Relaxed structures from a DFT study of these cases:
- Si on N's site with added H near the interface of Si3N4 on the polar faces of GaN
- Si on N's site near the interface of Si3N4 on the polar faces of GaN

They can include metastable forms and reference structures, such as a clean host or a free molecule. Learned potentials proposed many of the starting structures, and made any amorphous part.

A periodic cell (Ga75H22N145Si51), relaxed in r2SCAN:
293
Lattice="11.4786 0 0 -0.4415 11.4701 0 -0.2932 -0.2245 23.9293" pbc="T T T"
N 10.159 1.239 0.422
N 0.034 6.626 0.525
N 9.182 4.4 0.665
N 10.536 9.642 0.738
N 1.691 0.444 0.798
N 6.989 1.969 0.782
N 3.838 2.715 0.834
N 0.764 3.562 0.822
N 6.125 4.978 0.75
N 3.06 5.769 0.832
N 2.174 8.857 0.782
N 4.3 11.094 0.781
N 8.293 7.351 0.891
N 5.245 8.076 0.86
N 7.397 10.414 0.973
Ga 8.732 2.503 1.239
Ga 0.406 1.677 1.339
Ga 1.795 7.032 1.327
Ga 10.128 7.841 1.297
Ga 0.853 10.188 1.322
Ga 9.215 10.979 1.259
Ga 6.52 0.285 1.447
Ga 3.368 0.905 1.447
Ga 5.69 3.173 1.403
Ga 10.947 4.866 1.392
Ga 7.841 5.553 1.429
Ga 4.748 6.26 1.399
Ga 2.582 4.088 1.454
Ga 6.981 8.62 1.499
Ga 3.91 9.338 1.481
N 9.2 10.958 3.234
N 0.362 1.741 3.315
N 8.789 2.515 3.255
N 10.964 4.816 3.303
N 7.867 5.535 3.339
N 1.712 7.098 3.305
N 10.104 7.848 3.256
N 0.842 10.133 3.29
N 6.524 0.206 3.393
N 3.471 0.953 3.396
N 5.653 3.259 3.362
N 2.569 4.007 3.396
N 4.813 6.316 3.366
N 6.979 8.62 3.4
N 3.903 9.367 3.4
Ga 10.544 9.68 3.844
Ga -0.031 6.587 3.931
Ga 8.319 7.332 3.928
Ga 1.682 0.448 3.973
Ga 10.09 1.251 3.953
Ga 7.013 2 3.959
Ga 3.899 2.739 4.02
Ga 0.803 3.509 3.986
Ga 9.21 4.278 3.967
Ga 6.099 5.031 4.007
Ga 3.024 5.811 3.974
Ga 5.223 8.084 4.04
Ga 2.113 8.865 4.004
Ga 7.442 10.42 3.961
Ga 4.337 11.158 4.047
N 8.293 7.332 5.842
N 10.566 9.714 5.769
N 10.096 1.245 5.918
N 7.017 1.983 5.936
N 0.812 3.511 5.945
N 9.219 4.294 5.924
N 6.111 5.029 5.948
N 3.02 5.808 5.938
N -0.031 6.552 5.851
N 7.442 10.397 5.915
N 1.694 0.463 5.952
N 3.905 2.747 5.97
N 5.211 8.094 5.975
N 2.111 8.88 5.964
N 4.338 11.157 5.993
Ga 10.111 7.896 6.316
Ga 9.235 10.889 6.462
Ga 6.556 0.195 6.589
Ga 3.45 0.973 6.614
Ga 0.383 1.735 6.607
Ga 8.775 2.519 6.575
Ga 5.677 3.244 6.586
Ga 2.579 4.028 6.593
Ga 10.989 4.807 6.581
Ga 7.879 5.571 6.551
Ga 4.781 6.297 6.593
Ga 1.698 7.084 6.591
Ga 7 8.607 6.563
Ga 3.88 9.367 6.605
Ga 0.794 10.162 6.616
H 8.722 0.437 8.109
N 8.95 11.183 8.402
N 5.668 3.218 8.54
N 11.022 4.749 8.544
N 7.813 5.513 8.493
N 4.797 6.271 8.546
N 1.795 7.072 8.54
Si 10.047 8.064 8.522
N 6.86 8.619 8.513
N 3.855 9.374 8.55
N 6.539 0.189 8.569
N 3.484 0.998 8.572
N 0.426 1.734 8.6
N 8.771 2.538 8.551
N 2.594 4.015 8.561
N 0.898 10.258 8.615
Ga 9.21 4.351 9.137
Ga 6.996 1.983 9.197
Ga 3.917 2.76 9.221
Ga 6.104 4.982 9.168
Ga 3.046 5.785 9.21
Ga 0.051 6.528 9.208
Ga 8.111 7.287 9.21
Ga 5.148 8.076 9.151
Ga 2.128 8.857 9.238
Ga 7.379 10.318 9.225
Ga 4.315 11.146 9.175
Ga 1.783 0.512 9.312
Ga 10.151 1.352 9.257
Ga 0.86 3.516 9.252
Ga 10.79 9.826 9.592
N 9.202 4.35 11.071
N 6.138 4.973 11.125
N -0.02 6.597 11.141
N 8.282 7.352 11.131
N 5.229 8.047 11.094
N 4.286 11.092 11.12
N 10.079 1.251 11.171
N 7.003 1.958 11.167
N 3.907 2.761 11.182
N 3.017 5.798 11.161
N 2.135 8.84 11.21
N 7.45 10.382 11.181
N 1.751 0.444 11.307
N 0.839 3.517 11.258
N 10.601 9.816 11.526
Ga 6.486 0.152 11.721
Ga 8.774 2.579 11.716
Ga 10.967 4.847 11.702
Ga 4.802 6.247 11.726
Ga 10.085 7.88 11.725
Ga 5.675 3.214 11.795
Ga 7.855 5.599 11.776
Ga 6.973 8.587 11.759
Ga 3.928 9.283 11.772
Ga 3.524 0.978 11.88
Ga 0.376 1.714 11.895
Ga 2.612 4.053 11.939
Ga 1.697 7.046 11.863
Ga 9.116 11.028 11.959
Ga 0.99 10.131 12.128
H 0.204 1.506 13.424
H 3.839 1.139 13.47
N 6.112 -0.024 13.551
N 8.943 2.945 13.572
N 10.789 5.183 13.63
N 5.016 6.095 13.62
N 9.994 7.797 13.635
N 6.978 8.283 13.64
N 8.068 5.757 13.689
N 2.955 4.265 13.813
N 1.41 7.127 13.78
N 4.066 8.668 13.773
N 5.585 3.128 13.876
N 9.028 -0.014 13.96
N 1.615 9.817 14.012
H 6.555 3.374 14.107
H -0.021 4.52 14.054
Si 9.147 4.562 14.124
Si 8.402 7.409 14.17
Si 5.496 7.598 14.226
H 4.27 9.606 14.154
Si -0.218 6.828 14.282
Si 4.562 4.638 14.369
H 0.451 2.645 14.474
Si 2.401 8.321 14.522
H 9.328 10.96 14.511
Si 5.578 1.309 14.569
Si 6.956 11.162 14.636
Si 8.826 1.711 14.736
N 0.557 3.381 15.177
N 7.244 1.36 15.287
Si 2.18 3.893 15.282
Si 0.909 10.589 15.289
N 1.524 0.797 15.518
N 10.68 10.628 15.694
N 9.199 4.3 15.787
N 4.653 0.435 15.911
N 10.097 1.82 15.924
N 3.375 2.724 15.856
N 5.697 7.631 15.935
N 8.477 7.855 15.873
N 6.589 10.161 15.942
N -0.384 6.78 16.032
N 4.716 4.82 16.099
Si 10.619 3.441 16.198
N 2.811 8.028 16.206
Si -0.1 0.792 16.294
Si 3.026 1.163 16.29
H 9.044 5.091 16.398
N 1.96 5.244 16.408
Si 7.043 8.576 16.456
Si 9.811 7.576 16.913
Si 4.384 7.915 16.932
N 1.297 10.022 16.926
Si 5.274 10.852 16.933
Si 4.545 3.328 16.989
H 6.424 2.041 17.065
Si 3.455 5.381 17.214
Si 0.507 5.742 17.165
Si -0.359 10.187 17.319
N 11.085 4.197 17.63
Si 2.519 9.158 17.628
N 4.256 9.566 17.555
N 5.7 2.343 17.723
H 6.818 6.034 17.842
N 2.596 1.337 17.935
N -0.141 0.307 18.016
N 10.309 8.905 17.957
N 9.403 6.422 18.1
N 4.073 6.68 18.12
N 6.862 0.109 18.181
N 3.501 3.987 18.204
N 7.093 8.755 18.166
H 2.053 0.596 18.35
N 0.613 6.737 18.599
H 8.74 2.131 18.666
Si 7.931 5.979 18.802
Si 2.674 2.718 18.939
Si 7.377 10.348 18.89
N 9.644 2.194 19.126
Si 10.066 3.875 19.063
Si 5.919 1.26 19.157
N 8.359 4.413 19.34
Si 10.363 0.675 19.428
Si 10.574 6.5 19.382
N 2.115 8.836 19.354
N 8.983 10.661 19.513
Si 6.506 8.113 19.731
Si 10.115 9.286 19.66
Si 4.284 6.262 19.839
N 4.98 -0.079 19.956
N 1.298 3.015 19.962
Si 1.613 7.254 19.953
N 3.815 2.287 20.122
N 10.933 4.967 20.084
N 5.434 4.887 20.168
N 2.572 5.845 20.28
N 7.502 6.848 20.254
N 9.906 7.759 20.326
N 4.9 7.91 20.287
N 6.642 9.744 20.325
N 6.404 2.46 20.371
Si 7.117 4.024 20.437
N 2.146 0.306 20.511
Si 1.132 4.64 20.613
N -0.024 9.878 20.614
Si 1.722 10.052 20.598
Si 3.779 0.729 20.798
Si 4.898 3.354 20.755
Si 4.785 9.727 20.811
N 10.994 0.925 21.136
Si 1.134 1.586 21.053
H -0.382 10.697 21.123
Si 8.699 7.362 21.472
H 0.174 8.225 21.527
N 0.712 7.359 21.565
N 3.142 9.867 21.688
Si 7.268 10.089 21.919
N 8.366 0.282 22.137
N 7.364 4.293 22.17
N 0.781 4.822 22.319
N 8.213 8.741 22.317
N 4.515 3.631 22.409
N 9.549 6.017 22.356
N 5.535 10.144 22.409
H 7.564 0.821 22.488
N 4.082 0.934 22.473
Si 9.805 1.259 22.491
N 1.681 2.296 22.529
N 10.125 3.032 22.501
H 5.498 6.115 22.552
Si -0.159 6.227 22.642
Si 8.971 4.388 22.824
Si 5.784 4.717 22.934
Si 3.429 2.401 23.044
Si 0.385 3.345 23.032
Si 4.054 10.825 22.963
H 10.165 9.399 23.646
H 1.963 8.625 23.691
H 7.941 7.272 23.81
H 4.966 7.899 23.769
H 6.869 10.12 23.923

A periodic cell (Ga75H22N145Si51), relaxed in r2SCAN:
293
Lattice="11.4786 0 0 -0.4415 11.4701 0 -0.2932 -0.2245 23.9293" pbc="T T T"
H 7.183 10.338 0.002
N 10.159 1.239 0.429
N 0.033 6.63 0.53
N 9.181 4.402 0.67
N 1.687 0.442 0.808
N 6.99 1.968 0.79
N 3.839 2.716 0.835
N 0.763 3.564 0.825
N 6.126 4.981 0.754
N 3.059 5.774 0.836
N 2.17 8.861 0.796
N 10.534 9.643 0.752
N 4.301 11.095 0.782
N 8.292 7.357 0.904
N 5.25 8.08 0.873
N 7.402 10.414 0.984
Ga 8.733 2.503 1.249
Ga 0.403 1.678 1.349
Ga 1.792 7.034 1.337
Ga 10.127 7.845 1.317
Ga 0.845 10.188 1.345
Ga 9.218 10.979 1.282
Ga 3.367 0.904 1.45
Ga 5.69 3.174 1.405
Ga 10.947 4.869 1.4
Ga 7.841 5.558 1.437
Ga 4.747 6.264 1.405
Ga 6.524 0.282 1.457
Ga 2.582 4.091 1.455
Ga 6.984 8.625 1.524
Ga 3.909 9.341 1.488
N 0.354 1.74 3.323
N 8.791 2.512 3.264
N 10.961 4.82 3.31
N 7.865 5.538 3.348
N 1.705 7.097 3.313
N 10.098 7.851 3.274
N 0.826 10.131 3.312
N 9.201 10.957 3.254
N 6.528 0.202 3.405
N 3.47 0.951 3.397
N 5.649 3.261 3.363
N 2.567 4.008 3.395
N 4.811 6.321 3.373
N 6.981 8.629 3.424
N 3.899 9.368 3.406
Ga 8.319 7.334 3.949
Ga 10.531 9.678 3.899
Ga 1.678 0.449 3.979
Ga 10.088 1.242 3.98
Ga 7.01 2.001 3.958
Ga 3.894 2.737 4.019
Ga 0.801 3.508 3.987
Ga 9.208 4.277 3.974
Ga 6.096 5.032 4.009
Ga 3.02 5.812 3.976
Ga -0.04 6.592 3.951
Ga 5.22 8.089 4.049
Ga 2.107 8.865 4.011
Ga 7.455 10.428 3.998
Ga 4.337 11.159 4.053
N 10.532 9.709 5.824
N 10.09 1.239 5.944
N 7.007 1.988 5.929
N 0.812 3.508 5.942
N 9.213 4.29 5.931
N 3.017 5.806 5.94
N -0.044 6.557 5.869
N 8.279 7.332 5.864
N 1.688 0.461 5.95
N 3.897 2.743 5.968
N 6.103 5.029 5.951
N 5.206 8.101 5.986
N 2.104 8.877 5.965
N 7.456 10.411 5.96
N 4.339 11.159 5.997
Ga 10.087 7.892 6.391
Ga 7.872 5.565 6.55
Ga 6.559 0.207 6.594
Ga 3.442 0.967 6.612
Ga 0.381 1.733 6.616
Ga 8.764 2.506 6.579
Ga 5.667 3.24 6.578
Ga 2.575 4.025 6.592
Ga 10.989 4.801 6.579
Ga 4.776 6.301 6.589
Ga 1.692 7.081 6.592
Ga 6.993 8.62 6.571
Ga 3.866 9.373 6.608
Ga 0.78 10.158 6.62
Ga 9.229 10.917 6.604
N 8.747 2.542 8.534
N 5.65 3.208 8.533
N 11.037 4.692 8.538
N 7.798 5.497 8.506
N 4.804 6.282 8.547
N 1.807 7.058 8.54
N 6.864 8.661 8.536
N 6.545 0.2 8.561
N 3.471 0.982 8.571
N 0.407 1.711 8.6
N 2.594 4.009 8.562
Si 10.086 7.942 8.618
N 3.83 9.376 8.553
N 0.858 10.23 8.601
N 9.195 11.03 8.568
Ga 9.223 4.333 9.108
Ga 6.084 4.966 9.145
Ga 5.138 8.101 9.132
Ga 10.08 1.304 9.193
Ga 7 1.983 9.173
Ga 3.904 2.743 9.212
Ga 0.864 3.469 9.247
Ga 3.056 5.779 9.204
Ga 0.095 6.444 9.214
Ga 8.068 7.288 9.161
Ga 2.078 8.86 9.227
Ga 7.463 10.412 9.163
Ga 4.319 11.142 9.165
Ga 1.755 0.477 9.291
Ga 10.59 9.935 9.432
N 9.243 4.314 11.048
N 10.083 1.256 11.147
N 6.128 4.966 11.11
N 5.214 8.065 11.085
N 4.286 11.1 11.116
N 7.003 1.984 11.155
N 3.901 2.756 11.178
N 3.038 5.795 11.159
N 0.013 6.576 11.154
N 8.298 7.37 11.185
N 2.121 8.836 11.203
N 7.454 10.463 11.153
N 1.748 0.441 11.296
N 0.853 3.51 11.257
N 10.58 9.831 11.472
Ga 6.475 0.2 11.709
Ga 8.793 2.546 11.708
Ga 10.995 4.835 11.709
Ga 7.864 5.416 11.74
Ga 4.813 6.256 11.721
Ga 10.178 7.924 11.696
Ga 6.861 8.779 11.726
Ga 5.657 3.205 11.789
Ga 3.892 9.3 11.761
Ga 3.511 0.974 11.868
Ga 0.37 1.707 11.874
Ga 2.616 4.051 11.935
Ga 1.722 7.04 11.866
Ga 9.14 11.045 11.95
H 7.893 7.27 12.124
Ga 0.954 10.131 12.081
H 0.198 1.514 13.41
N 6.117 -0.022 13.541
H 3.869 1.148 13.467
N 8.942 2.954 13.564
N 10.804 5.181 13.633
N 8.093 5.763 13.644
N 5.031 6.095 13.612
N 10.015 7.8 13.62
N 6.995 8.268 13.583
N 2.957 4.271 13.81
N 1.427 7.123 13.782
N 4.072 8.674 13.761
N 5.582 3.135 13.864
N 9.028 0.003 13.961
N 1.608 9.818 13.995
H 6.554 3.371 14.097
H -0.01 4.517 14.064
Si 9.164 4.566 14.118
H 4.279 9.611 14.143
Si 8.432 7.42 14.175
Si 5.502 7.601 14.21
Si -0.201 6.829 14.278
Si 4.564 4.641 14.364
H 0.456 2.642 14.473
Si 2.403 8.331 14.515
H 9.328 10.976 14.51
Si 5.556 1.309 14.554
Si 6.957 11.186 14.634
Si 8.822 1.723 14.734
N 0.561 3.379 15.176
N 7.234 1.376 15.278
Si 2.184 3.895 15.28
Si 0.908 10.591 15.276
N 1.523 0.799 15.512
N 10.68 10.63 15.69
N 3.379 2.724 15.85
N 9.202 4.31 15.781
N 4.65 0.433 15.905
N 10.094 1.826 15.922
N 5.707 7.641 15.917
N 8.482 7.862 15.866
N 6.593 10.167 15.929
N -0.38 6.783 16.027
N 4.719 4.822 16.092
Si 10.621 3.444 16.197
N 2.818 8.032 16.197
Si -0.101 0.794 16.289
Si 3.023 1.164 16.288
H 9.051 5.099 16.397
N 1.962 5.246 16.406
Si 7.047 8.586 16.453
Si 9.819 7.581 16.913
Si 4.391 7.918 16.921
N 1.301 10.024 16.916
Si 5.276 10.856 16.927
Si 4.547 3.329 16.985
H 6.423 2.04 17.057
Si 3.459 5.384 17.21
Si 0.511 5.744 17.164
Si -0.353 10.192 17.315
N 4.263 9.567 17.547
N 11.085 4.202 17.627
Si 2.524 9.16 17.622
N 5.7 2.342 17.717
H 6.822 6.036 17.837
N 2.595 1.342 17.932
N -0.139 0.311 18.011
N 10.312 8.91 17.952
N 9.405 6.427 18.095
N 4.083 6.683 18.111
N 6.863 0.111 18.175
N 3.504 3.989 18.199
N 7.097 8.76 18.16
H 2.052 0.602 18.349
N 0.614 6.741 18.596
H 8.74 2.134 18.671
Si 7.933 5.982 18.8
Si 2.677 2.721 18.938
Si 7.38 10.354 18.889
N 9.648 2.198 19.124
Si 10.068 3.878 19.063
Si 5.919 1.264 19.154
N 8.361 4.417 19.338
N 2.118 8.84 19.348
Si 10.367 0.678 19.427
Si 10.576 6.504 19.381
N 8.986 10.664 19.509
Si 6.509 8.118 19.728
Si 10.117 9.289 19.657
Si 4.288 6.265 19.835
N 4.982 -0.076 19.952
N 1.303 3.019 19.962
Si 1.614 7.258 19.952
N 3.822 2.288 20.116
N 10.936 4.97 20.082
N 5.436 4.89 20.165
N 7.504 6.851 20.25
N 2.575 5.849 20.275
N 9.906 7.762 20.323
N 4.902 7.914 20.281
N 6.645 9.747 20.322
N 6.407 2.463 20.367
Si 7.12 4.028 20.438
N 2.148 0.31 20.508
Si 1.133 4.644 20.615
N -0.021 9.881 20.608
Si 1.725 10.056 20.594
Si 3.782 0.731 20.798
Si 4.902 3.357 20.755
Si 4.786 9.73 20.81
N 10.996 0.928 21.136
Si 1.136 1.589 21.055
H -0.379 10.699 21.12
Si 8.7 7.364 21.474
H 0.175 8.227 21.525
N 0.713 7.36 21.563
N 3.144 9.871 21.683
Si 7.269 10.091 21.92
N 8.367 0.284 22.138
N 7.365 4.296 22.17
N 0.781 4.824 22.32
N 8.213 8.742 22.316
N 4.517 3.632 22.407
N 9.55 6.018 22.356
N 5.535 10.145 22.406
H 7.567 0.821 22.496
N 4.084 0.936 22.471
Si 9.806 1.259 22.498
N 1.682 2.298 22.531
N 10.126 3.032 22.505
H 5.498 6.117 22.553
Si -0.159 6.23 22.647
Si 8.971 4.389 22.829
Si 5.785 4.72 22.938
Si 3.431 2.402 23.045
Si 0.385 3.347 23.037
Si 4.056 10.827 22.965
H 1.952 8.633 23.704
H 10.164 9.401 23.66
H 7.94 7.284 23.823
H 4.978 7.905 23.782

A periodic cell (Ga75H22N145Si51), relaxed in r2SCAN:
293
Lattice="11.4786 0 0 -0.4415 11.4701 0 -0.2932 -0.2245 23.9293" pbc="T T T"
H 7.188 10.33 0.001
N 10.161 1.237 0.428
N 0.035 6.628 0.531
N 9.182 4.401 0.67
N 1.691 0.439 0.81
N 6.993 1.965 0.787
N 3.84 2.715 0.836
N 0.765 3.563 0.826
N 6.129 4.979 0.754
N 3.063 5.77 0.836
N 2.174 8.857 0.796
N 10.539 9.641 0.751
N 4.303 11.094 0.782
N 8.297 7.355 0.905
N 5.254 8.078 0.873
N 7.406 10.412 0.982
Ga 8.735 2.5 1.249
Ga 0.406 1.675 1.348
Ga 1.796 7.031 1.335
Ga 10.132 7.843 1.318
Ga 0.85 10.185 1.346
Ga 9.222 10.976 1.279
Ga 5.693 3.171 1.404
Ga 10.948 4.866 1.399
Ga 7.844 5.557 1.438
Ga 4.751 6.262 1.404
Ga 6.527 0.279 1.454
Ga 3.371 0.903 1.451
Ga 2.585 4.089 1.457
Ga 6.989 8.622 1.524
Ga 3.913 9.338 1.488
N 0.36 1.735 3.323
N 8.796 2.507 3.263
N 10.967 4.813 3.309
N 7.873 5.536 3.349
N 1.713 7.092 3.313
N 10.109 7.846 3.275
N 0.835 10.125 3.314
N 9.208 10.952 3.25
N 6.534 0.197 3.401
N 3.477 0.947 3.397
N 5.656 3.257 3.36
N 2.573 4.003 3.398
N 4.818 6.316 3.371
N 6.99 8.624 3.423
N 3.906 9.364 3.406
Ga -0.03 6.584 3.947
Ga 10.537 9.675 3.898
Ga 1.685 0.444 3.978
Ga 10.092 1.236 3.979
Ga 7.015 1.996 3.958
Ga 3.903 2.733 4.018
Ga 0.807 3.502 3.987
Ga 9.213 4.271 3.972
Ga 6.103 5.028 4.007
Ga 3.029 5.808 3.977
Ga 8.33 7.332 3.951
Ga 5.229 8.084 4.048
Ga 2.116 8.859 4.012
Ga 7.462 10.424 3.996
Ga 4.345 11.155 4.052
N 10.54 9.705 5.823
N 1.699 0.453 5.948
N 10.096 1.232 5.944
N 7.012 1.982 5.929
N 0.821 3.497 5.945
N 9.22 4.282 5.93
N 6.115 5.025 5.946
N 3.031 5.799 5.943
N -0.025 6.537 5.868
N 8.304 7.333 5.865
N 3.909 2.737 5.967
N 5.221 8.094 5.982
N 2.115 8.867 5.97
N 7.465 10.407 5.954
N 4.348 11.152 5.997
Ga 10.116 7.883 6.387
Ga 7.883 5.567 6.549
Ga 6.57 0.198 6.597
Ga 3.453 0.961 6.611
Ga 0.386 1.718 6.611
Ga 8.767 2.498 6.577
Ga 5.679 3.24 6.581
Ga 2.587 4.017 6.587
Ga 10.993 4.783 6.571
Ga 4.794 6.296 6.59
Ga 1.707 7.071 6.589
Ga 7.009 8.614 6.574
Ga 3.884 9.364 6.607
Ga 0.789 10.151 6.618
Ga 9.233 10.91 6.606
N 8.746 2.533 8.532
N 5.663 3.211 8.537
N 7.811 5.507 8.488
N 4.822 6.277 8.546
N 6.89 8.653 8.522
N 6.556 0.188 8.563
N 3.483 0.98 8.569
N 0.408 1.693 8.595
N 2.603 4 8.559
N 11.036 4.665 8.553
N 1.823 7.041 8.558
Si 10.131 7.941 8.614
N 3.851 9.365 8.551
N 0.874 10.227 8.597
N 9.198 11.016 8.572
Ga 9.194 4.328 9.106
Ga 5.172 8.095 9.142
Ga 10.075 1.296 9.194
Ga 6.998 1.97 9.175
Ga 3.92 2.738 9.214
Ga 0.881 3.441 9.228
Ga 6.11 4.971 9.16
Ga 3.086 5.764 9.197
Ga 0.111 6.407 9.159
Ga 8.115 7.294 9.187
Ga 2.097 8.863 9.215
Ga 7.464 10.39 9.187
Ga 4.329 11.136 9.164
Ga 1.768 0.472 9.287
Ga 10.604 9.94 9.432
N 9.151 4.336 11.045
N 10.058 1.276 11.147
N 6.137 4.972 11.121
N 8.254 7.366 11.123
N 5.22 8.056 11.09
N 4.283 11.106 11.111
N 6.98 1.959 11.156
N 3.898 2.761 11.178
N 0.853 3.487 11.243
N 3.034 5.788 11.155
N -0.029 6.611 11.233
N 2.143 8.869 11.192
N 7.44 10.403 11.173
N 1.746 0.436 11.288
N 10.568 9.854 11.468
Ga 6.48 0.157 11.714
Ga 8.738 2.558 11.707
Ga 10.899 4.662 11.652
Ga 4.824 6.254 11.719
Ga 10.017 7.991 11.68
Ga 6.958 8.618 11.744
Ga 5.664 3.215 11.788
Ga 7.842 5.618 11.769
Ga 1.834 7.107 11.848
Ga 3.936 9.312 11.759
Ga 3.511 0.975 11.87
Ga 0.358 1.674 11.87
Ga 2.616 4.046 11.94
Ga 9.104 11.055 11.939
Ga 0.944 10.133 12.083
H 0.021 6.364 12.222
H 0.199 1.508 13.409
N 6.101 -0.013 13.548
H 3.825 1.143 13.462
N 8.935 2.959 13.561
N 10.791 5.191 13.588
N 5.012 6.109 13.616
N 9.99 7.812 13.612
N 6.971 8.3 13.631
N 8.065 5.774 13.679
N 2.95 4.281 13.809
N 1.408 7.142 13.759
N 4.057 8.685 13.765
N 5.574 3.14 13.869
N 9.017 0.008 13.96
H -0.017 4.538 14.029
N 1.588 9.825 13.996
H 6.546 3.381 14.099
Si 9.138 4.575 14.111
H 4.264 9.624 14.143
Si 8.396 7.428 14.159
Si 5.491 7.615 14.22
Si -0.225 6.864 14.296
Si 4.559 4.651 14.365
H 0.447 2.655 14.463
Si 2.393 8.346 14.518
H 9.318 10.978 14.502
Si 5.566 1.32 14.565
Si 6.947 11.178 14.633
Si 8.817 1.724 14.73
N 0.549 3.401 15.156
N 7.233 1.378 15.282
Si 2.175 3.904 15.277
Si 0.894 10.602 15.278
N 1.511 0.81 15.515
N 10.668 10.639 15.692
N 9.207 4.325 15.772
N 4.643 0.445 15.908
N 10.09 1.837 15.919
N 3.365 2.733 15.851
N 5.69 7.644 15.929
N 8.473 7.869 15.864
N 6.581 10.174 15.938
N -0.389 6.795 16.029
N 4.709 4.828 16.095
Si 10.618 3.455 16.188
N 2.802 8.04 16.198
Si -0.113 0.802 16.293
Si 3.014 1.172 16.287
H 9.046 5.112 16.387
N 1.954 5.256 16.402
Si 7.037 8.59 16.45
Si 9.8 7.591 16.914
Si 4.376 7.926 16.927
N 1.289 10.033 16.917
Si 5.266 10.863 16.931
Si 4.537 3.335 16.986
H 6.416 2.05 17.062
Si 3.449 5.39 17.211
Si 0.504 5.749 17.166
Si -0.365 10.198 17.317
N 4.248 9.576 17.549
N 11.081 4.207 17.623
Si 2.511 9.169 17.624
N 5.691 2.351 17.72
H 6.814 6.041 17.837
N 2.588 1.347 17.933
N -0.148 0.317 18.014
N 10.304 8.915 17.955
N 9.398 6.431 18.094
N 4.065 6.69 18.114
N 6.855 0.118 18.179
N 3.493 3.995 18.2
N 7.089 8.764 18.161
H 2.048 0.604 18.35
N 0.608 6.746 18.595
H 8.732 2.139 18.675
Si 7.926 5.986 18.799
Si 2.669 2.725 18.94
Si 7.372 10.357 18.888
N 9.642 2.203 19.125
Si 10.062 3.882 19.06
Si 5.912 1.269 19.156
N 8.355 4.42 19.336
N 2.107 8.845 19.35
Si 10.359 0.683 19.43
Si 10.569 6.508 19.38
N 8.979 10.669 19.512
Si 6.503 8.121 19.727
Si 10.11 9.294 19.66
Si 4.28 6.269 19.836
N 4.976 -0.072 19.953
N 1.295 3.021 19.963
Si 1.607 7.262 19.952
N 3.814 2.292 20.119
N 10.93 4.974 20.079
N 5.429 4.894 20.165
N 2.567 5.852 20.277
N 7.499 6.855 20.25
N 9.9 7.766 20.323
N 4.896 7.918 20.281
N 6.639 9.75 20.322
N 6.401 2.468 20.368
Si 7.115 4.031 20.437
N 2.143 0.313 20.509
Si 1.127 4.647 20.615
N -0.028 9.885 20.613
Si 1.718 10.059 20.597
Si 3.776 0.734 20.799
Si 4.896 3.361 20.755
Si 4.781 9.733 20.81
N 10.99 0.931 21.137
Si 1.131 1.592 21.055
H -0.386 10.703 21.124
Si 8.695 7.366 21.474
H 0.168 8.229 21.526
N 0.707 7.363 21.563
N 3.139 9.873 21.685
Si 7.264 10.094 21.919
N 8.363 0.286 22.14
N 7.363 4.298 22.169
N 0.776 4.826 22.32
N 8.209 8.745 22.316
N 4.515 3.634 22.409
N 9.547 6.021 22.357
N 5.531 10.147 22.407
H 7.564 0.822 22.503
N 4.081 0.937 22.472
Si 9.803 1.26 22.499
N 1.68 2.3 22.531
N 10.124 3.034 22.506
H 5.496 6.117 22.555
Si -0.162 6.232 22.648
Si 8.97 4.391 22.829
Si 5.784 4.72 22.938
Si 3.429 2.404 23.046
Si 0.383 3.348 23.037
Si 4.053 10.828 22.965
H 1.956 8.631 23.704
H 10.171 9.399 23.66
H 7.946 7.281 23.824
H 4.984 7.905 23.782
